formula & symmetry & case & functional & remark & result \\
\hline
ZrAu & P4/mmm & (101) surface, 9.8 Å film & rSCAN & - & work function φ 4.27 eV \\
Zr6CI12 & No. 148 & - & SCAN0 & - & calculated E_LUMO − E_HOMO 1.493 eV \\
CaMgIn(001) slab & No. 129 & d_slab = 16.4 Å & hybrid DFT (HSE06) & doubtful & N(E) within ~0.2 eV of EF 0.479 states/eV per atom \\
FeCo3 & R-3m & neutral Fe vacancy, 36-atom cell, Fe-rich & PET-OMat-S (machine-learned potential) & - & ΔEf 1.59 eV \\
Mg2Sc2Co & I4/mmm & (101) surface, 12.3 Å film & hybrid DFT (HSE06) & doubtful: it includes the strain energy of another functional's geometry & γ_surf 1.70 J/m^2 \\
Mg4Ag3Al & No. 123 & - & SevenNet-l3i5 (machine-learned potential) & doubtful: it relaxed to a cell whose proportions differ from the given one's by over 8% & volume 18.7 A^3/atom \\
HfO2(100) slab & No. 31 & d_slab = 8.5 Å & DFT-PBEsol & - & E_vac − E_VBM 5.23 eV \\
Ca2Al2Se5 & P-3m1 & - & r2SCAN+D4 & - & calculated widest gap in the density of states around EF 1.367 eV; calculated E_LUMO − E_HOMO 1.367 eV \\
Ca2La3Sn3 & P63/mcm & neutral La vacancy, 32-atom cell, from the pure elements & DFT-PBEsol & - & ΔEf 2.63 eV \\
InAlPSb & P1 & neutral In vacancy (site 2 of 4), 32-atom cell & PBEsol+SOC & doubtful: the moment doesn't fit the electron count, so bands are partly filled on this k-mesh & total spin magnetic moment of the cell 1.78 μB; max. atomic spin moment ms 0.197 μB; magnitude of the largest atomic orbital magnetic moment 0.008 μB \\
TaTi2Si3 & P2/m & neutral Ta vacancy, 36-atom cell & DFT (r2SCAN) & - & N(E) within ~0.4 eV of EF 0.556 states/eV per atom \\
hexagonal YSi2 & - & - & v2-sregTM & - & N(E) within ~0.4 eV of EF 0.521 states/eV per atom \\
Cu2HgSiS4 & No. 31 & Tl replacing Hg, 1 of 4 replaced & WC & - & calculated widest gap in the density of states around EF 0.695 eV; calculated E_LUMO − E_HOMO 0.000 eV \\
Ti4SiC2As & P-6m2 & (11-20) surface, 6.2 Å film & DFT-PBEsol & - & N(E) within ~0.2 eV of EF 0.568 states/eV per atom \\
Bi3AsTe3(010) slab & No. 11 & d_slab = 8.6 Å & hybrid DFT (HSE06) & - & calculated minimum direct band gap 0.440 eV \\
CsGaBiH & No. 156 & - & hybrid DFT (HSE06) & - & calculated Eg 0.40 eV \\